HSE06 predicts that Mg2CdS3 (Fdd2) has a calculated least direct gap of 3.57 eV and a calculated band gap with spin-orbit coupling of 3.55 eV.